DFT results

At the PBE level, a 2D form of WMoO₆ (remark: doubtful) shows an E_vac − E_CBM of 6.88 eV.

According to rSCAN, a sheet of BN has an E_vac − E_CBM of 0.88 eV.

According to PBE, a 2D form of ZrSeTe (remark: doubtful) has an E_vac − E_CBM of 5.14 eV.

At the LDA level, a 2D form of stannous selenide (SnSe) (+2% biaxial strain in its plane) (remark: doubtful: the k-points may have missed a band edge, or a crossing of bands) shows an E_vac − E_CBM of 3.81 eV.

At the r²SCAN level, a 2D form of InGaS₂ (remark: doubtful) shows an E_vac − E_CBM of 4.41 eV.

At the PBEsol level, a 2D form of Cd₂ClBr₃ shows an E_vac − E_CBM of 3.63 eV.

At the PBEsol level, a 2D form of NbReS₄ shows an E_vac − E_CBM of 4.59 eV.

At the HSE06@PBE level, a 2D form of ZrSSe (remark: doubtful) shows an E_vac − E_CBM of 4.71 eV.

At the rSCAN level, a 2D form of stannic sulfide (SnS₂) (+3% biaxial strain in its plane) shows an E_vac − E_CBM of 5.37 eV.

At the RPBE level, a 2D form of molybdenum(IV) telluride (MoTe₂) shows an E_vac − E_CBM of 3.78 eV.

According to HSE06@PBE, a 2D form of SnSSe (remark: doubtful) has an E_vac − E_CBM of 4.78 eV.

According to HSE06@PBE, a sheet of SnBiSbTe4 (+1% uniaxial strain in its plane, at right angles to a shortest lattice vector) has an E_vac − E_CBM of 4.32 eV.